Simulation summary

A neutral Se-on-S antisite in Al2S2Se (I41md) (40-atom cell, from the pure elements) was studied in r2SCAN meta-GGA, where its E_form equals 0.49 eV.